DFT results

Calculations on the gas-phase electron-impact dissociative ionization e + GaO(OH) → Ga(OH)⁺ + O + 2e with CCSD(T)//ωB97X-D3(BJ) (remark: not checked against measurements) yield a 0 K thermochemical limit for the reaction of 12.95 eV.
With harmonic transition-state theory on optB88-vdW//rev-vdW-DF2, we obtain for the reaction HCHO* → HCO* + H* on Ir(111) precovered with 1.9 (MeCp) per nm² (1.61 nm² cell) (remark: the same calculation in rev-vdW-DF2 missed its lab check on clean surfaces' barriers; the saddle is mainly another motion than the bond's breaking) a log10 of the rate constant of the forward reaction in s⁻¹ at 200 °C of 11.3, a log10 of the rate constant of the forward reaction in s⁻¹ at 300 °C of 11.5, a log10 of the rate constant of the forward reaction in s⁻¹ at 400 °C of 11.7 and a log10 of the backward rate constant in site⁻¹ s⁻¹ at 300 °C and unit coverages of 5.7.
With HSE06 ΔSCF on r²SCAN geometries, we obtain for a Ga atom (neighbours O at 1.92, 1.94, 1.99 and 1.99 Å; H at 1.66 Å; nearest metal Zn at 2.71 Å; 1.66 Å from the defect) at an O vacancy holding one H (charge -1; as H on metal; the missing O was bonded to 1 In, 1 Ga and 2 Zn; nearest metals Zn at 1.7 Å, Ga at 2.0 Å, Zn at 2.3 Å, In at 2.5 Å and Zn at 3.2 Å) in low-density non-crystalline InGaZnO$_4$ (mass density 4.75 g/cm³) (remark: not checked against measurements; a learned potential made the glass; it may ionize in a larger cell; metals trap two of the electrons, and in HSE06 such forms are almost never as stable as charge +1; without the cell's charged background, about 0.2 eV higher per unit of positive charge) a gallium 2p core-level binding energy minus its mean value in the film without defects of -0.20 eV.
Calculations on wurtzite ZnO with Mg on 50% of the cation sites ((0001) film at -1% biaxial strain, one quasi-random Zn24Mg24O48 cell, uniform polarization reversal through the layered hexagonal structure) with DFT-LDA (remark: the same calculation in r2SCAN+rVV10 missed its lab check; real films switch at far lower fields) yield an intrinsic coercive field for forward switching, from the steepest slope of the energy path of 27.9 MV/cm and an E$_c$ (intrinsic, max. path slope, backward) of 27.8 MV/cm.
With LAK, we obtain for Heusler Ni$_2$TaAl (geometry optimized at the r²SCAN level) (remark: the lattice has imaginary phonons at 295 K in one or more functionals) a ballistic-limit conductance per cross-sectional area, current crossing the (001) plane of 0.580 ×10¹⁵ S/m², a ballistic-limit conductance per cross-sectional area, current crossing the (110) plane of 0.614 ×10¹⁵ S/m² and a ballistic-limit conductance per cross-sectional area, current crossing the (111) plane of 0.646 ×10¹⁵ S/m².
With RPBE, we obtain for the (33$\bar{6}$1) TB in WC-type MoP (remark: not checked against measurements) a work of separation (W$_{sep}$) of 2.60 J/m².
Calculations on a surface Ru atom (bonded to H, 6 Al and 4 Ru, and to C of the adsorbate; 0.1 Å above the adsorbate-free surface's top heavy atom; one of 2 alike) beside intact adsorbed Sn(NMe2)4 on bare RuAl(110) surface (surface concentration Γ = 1.00 nm⁻²) with PBEsol ΔSCF on r²SCAN+rVV10 geometries (remark: its lab check passed, but had no case like this; partly dissociated, with a bond stretched by over 18%; its calibration, in a metal, may not carry over; at best metastable, as a reacted form is lower) yield a Ru 3d5/2 core-level binding energy (CLBE, Fermi-level reference, aligned to one measured peak) of 278.74 eV.
Calculations on Mg/Hf co-substituted wurtzite GaN with cation-site fractions of 4.17% Mg and 4.17% Hf (stress-free, Ga$_{44}$Mg$_2$Hf$_2$N$_{48}$ SQS supercell, one configuration) with DFT-LDA (remark: not checked against measurements) yield a κ$_⊥$ (static, perpendicular to c, fixed strain) of 9.87 and a low-frequency dielectric constant for E ∥ c, clamped cell of 11.11.
Calculations on the reaction B2H6 → B2H5* + H* on pristine Si(100) with tilted dimers in a p(2×2) arrangement (simulation cell cross-section 1.18 nm²) with optB88-vdW//r²SCAN+rVV10 (remark: not checked against measurements; other bonds change too) yield an adsorbed-product state energy with respect to the isolated reactants of -1.66 eV.
With r²SCAN+rVV10, we obtain for polar orthorhombic (Pca21) ZrO2 with Ca on 3.12% of the cation sites and compensating vacancies on 1.56% of the O sites ((111) film at +3% biaxial strain, one quasi-random Zr31CaO63 cell, uniform polarization reversal with oxygen crossing the cation planes, through Pbcm) (remark: this method missed its lab check; real films switch at far lower fields) an intrinsic coercive field for forward switching, from the steepest slope of the energy path of 14.8 MV/cm and an E$_c$ (intrinsic, max. path slope, backward) of 15.2 MV/cm.
Calculations on a Ga atom (bonded to 4 O; 3.62 Å from the defect) at an O vacancy holding one H (charge +1; as H on metal; the missing O was bonded to 2 Ga and 2 Zn; nearest metals Ga at 1.8 Å, Ga at 2.3 Å, Zn at 2.3 Å, Zn at 2.5 Å and Zn at 3.2 Å) in amorphous oxide with a metal composition of In:Ga:Zn = 1:3:6 with r²SCAN (remark: not checked against measurements; a learned potential made the glass; without the cell's charged background, about 0.2 eV higher per unit of positive charge; with the core hole its sign may differ) yield a Ga 1s binding energy shift in the initial-state approximation, relative to the Ga mean in the pristine film of 0.00 eV and a Ga 1s BE shift (initial state only, same atom, defective minus pristine) of -0.15 eV.
Calculations on an adlayer of SiH on Ni(111) (0.85 nm² cell) with optB88-vdW//rev-vdW-DF2 (remark: not checked against measurements) yield an adlayer formation energy per adsorbate at 1.2/nm², with gaseous SiH$_4$ and H$_2$ as reference states of -1.12 eV, an adlayer formation energy per adsorbate at 4.7/nm², with gaseous SiH$_4$ and H$_2$ as reference states of -1.14 eV, an adlayer formation energy per adsorbate at 7.1/nm², with gaseous SiH$_4$ and H$_2$ as reference states of -1.13 eV, an adlayer formation energy per adsorbate at 9.4/nm², with gaseous SiH$_4$ and H$_2$ as reference states of -1.12 eV, an adlayer formation energy per adsorbate at 11.8/nm², with gaseous SiH$_4$ and H$_2$ as reference states of -0.94 eV and an adlayer formation energy per adsorbate at 18.9/nm², with gaseous SiH$_4$ and H$_2$ as reference states of 0.03 eV.
With HSE06 (relaxed in HSE06), we obtain for Cl at an interstitial site in amorphous In-Ga oxide (In:Ga = 3:1 at. ratio) (site where it sits as a chloride ion in charge state -1, Cl bonded to two In atoms at 2.56 and 2.63 Å, E$_F$ at the CBM, relative to ½Cl$_2$) (remark: a learned potential made the glass; not checked against measurements; one site in one model) an E^f (q = -1) of 0.10 eV.
Calculations on the C$_6$H$_6$ adlayer on the Al-terminated Al$_3$Ti(110) surface (cell cross-section 1.4 nm^2) with rev-vdW-DF2 yield a WF at 0.7 per nm² of 4.00 eV, a mean net charge per adsorbate from Bader analysis, coverage 0.7 per nm² of -0.04 e, a WF at 1.4 per nm² of 3.85 eV, a mean net charge per adsorbate from Bader analysis, coverage 1.4 per nm² of -0.05 e, a WF at 2.1 per nm² of 3.83 eV and a mean net charge per adsorbate from Bader analysis, coverage 2.1 per nm² of -0.06 e.
With harmonic transition-state theory on RPBE//rev-vdW-DF2, we obtain for CCHCHCHCHC* → CHCHCHC* + CHC* on Si-terminated C54-TiSi$_2$(111) (remark: the barrier may be far too high, as the path may not begin at the reactant's lowest pose) a log10 of the rate constant of the forward reaction in s⁻¹ at 200 °C of 1.7, a log10 of the rate constant of the forward reaction in s⁻¹ at 300 °C of 3.7 and a log10 of the rate constant of the forward reaction in s⁻¹ at 400 °C of 5.2.
Calculations on gaseous WOI (name: iodooxotungsten) with binary-encounter-Bethe (BEB) theory on Hartree-Fock orbitals with an ωB97M-V threshold (remark: not checked against measurements; Hartree-Fock's electronic state may differ from DFT's) yield a Maxwellian electron-impact ionization rate coefficient at T$_e$ = 2 eV of 4.4e-16 m³/s, a Maxwellian electron-impact ionization rate coefficient at T$_e$ = 3 eV of 3.3e-15 m³/s, a Maxwellian electron-impact ionization rate coefficient at T$_e$ = 5 eV of 1.9e-14 m³/s and a Maxwellian electron-impact ionization rate coefficient at T$_e$ = 10 eV of 8.8e-14 m³/s.
Calculations on a Ge dangling bond (backed by two Si and one Ge) near the interface of SiO2 on relaxed Si0.5Ge0.5(001) (0.5 Å into the Si0.5Ge0.5 from interface 2, total charge 0, reaction: Ge• + H2 → Ge-H + H) with HSE06 + transition-state theory with a kT/h prefactor (remark: one path at one site in one model; the released atom ends up bonded, not free; this method missed its lab check) yield a log10 of the ZPE-corrected reverse rate constant in s⁻¹ at 125 °C of 1.2 and a log10 of the ZPE-corrected reverse rate constant in s⁻¹ at 400 °C of 6.2.
With HSE, we obtain for an O vacancy in amorphous In2O3 (180-atom sample no. 5, Fermi level at the conduction band minimum, against ½O2) (remark: a learned potential made the glass; not checked against measurements) a combined formation (lowest) and long-range migration energy, E$_f$ + E$_b$, in the +2 charge state of 1.88 eV.
With rev-vdW-DF2, we obtain for the elementary step MoO$_2$Br$_2$* + * → MoO$_2$Br* + Br* on Mo(111) (remark: the barrier may be too low, as DFT didn't follow the whole path; it probably has a faster way to split) a d(Mo–Br) at the transition state for the bond being cleaved of 3.21 angstrom, an abs(ν$_{imag}$) at the TS, rigid slab of 39 cm^-1, a net adsorbate charge at the transition state from Bader analysis of -2.12 e and a zero-point vibrational energy correction to the forward reaction barrier of -0.01 eV.
Calculations on P2(a) → 2 P(a), IrAl(110), Al/Ir termination with harmonic transition-state theory on rev-vdW-DF2 (remark: this method missed its lab check on barriers; no saddle, and the path may rise further) yield a log10 of the backward rate constant in site⁻¹ s⁻¹ at 300 °C and unit coverages of 11.3.
With CCSD(T)//ωB97X-D3(BJ), we obtain for the reaction TiO(OH)(g) + e⁻ → Ti(OH)⁺(g) + O⁻(g) + e⁻ (remark: not checked against measurements; some of this molecule's thresholds have a large triples correction) a 0 K thermochemical limit for the reaction of 12.23 eV.
Calculations on P on C's site next to a vacancy of C in 4H-SiC (space group P63mc) (4H polytype, charge 0, spin 1/2, on the hexagonal site of C and the quasi-cubic site of C, about Cs symmetry, nucleus: C with 4 Si at 1.86 to 1.90 Å, 1.9 Å from the atom with the most spin, mean of 2 alike) with HSE (remark: this charge is never the stable one) yield a smallest-magnitude principal component of the carbon-13 HFC tensor of 3.15 MHz, a ¹³C hyperfine tensor eigenvalue with the second-largest absolute value of 3.52 MHz, a largest-magnitude principal value of the ¹³C hyperfine tensor of 8.33 MHz and a core-polarization correction to the ¹³C Fermi-contact hyperfine coupling of -1.13 MHz.
With r²SCAN (VASP), we obtain for Te on As's site at the coherent twin boundary on (111) in BAs (space group F-43m) (a rotation twin, charge +1, relative to its site in the bulk on the polar fault's lower-energy side) (remark: not checked against measurements; uncertain by about 0.005 eV from the potential step across the fault) a site energy at 1.1 Å from the fault center toward the cation face (hexagonal stacking) of -0.034 eV, a relative energy of the site in a cubic-stacked layer 1.7 Å from the fault centre towards the anion-terminated face of -0.023 eV, an E$_{seg}$ (cubic stacking, 3.8 Å from the fault midplane toward the cation face) of 0.025 eV, a relative energy of the site in a cubic-stacked layer 4.5 Å from the fault centre towards the anion-terminated face of -0.004 eV and an E$_{seg}$ (cubic stacking, 6.6 Å from the fault midplane toward the cation face) of 0.027 eV.
Calculations on a C atom (in C2H6ClSi; bonded to 3 H and Si; one of 2 alike) of reacted SiMe3Cl (split into C2H6ClSi (on Ga and N) and CH3 (on Ga)) on bare GaN(10$\bar{1}$0) surface (surface concentration Γ = 1.01 nm⁻²) with PBEsol ΔSCF on r²SCAN+rVV10 geometries (remark: not checked against measurements; other products may be lower) yield a C 1s core-level shift with respect to C bound to 3 H and Si in gaseous trimethylchlorosilane of -0.80 eV.